DFT results

PBEsol on HSE06 geometries predicts that the C-vacancy pair (C_Si–V_Si) in 4H-SiC (4H polytype, charge -1, spin 3/2, on the hexagonal site of Si and the quasi-cubic site of Si, about Cs symmetry) has a summed spin population Σρ(C) of 2.76 electrons and a summed spin population Σρ(Si) of 0.24 electrons.

PBEsol on HSE06 geometries predicts that the O-vacancy pair (O_C–V_C) in diamond (C) (charge -2, spin 1, about Cs symmetry) has a summed spin population Σρ(C) of 1.98 electrons and a summed spin population Σρ(O) of 0.02 electrons.

PBEsol on HSE06 geometries predicts that C on Si's site next to a vacancy of O in α-quartz SiO2 (space group P3221) (charge -1, spin 1/2, about C1 symmetry) has a summed spin population Σρ(C) of 0.63 electrons, a summed spin population Σρ(O) of 0.27 electrons and a summed spin population Σρ(Si) of 0.10 electrons.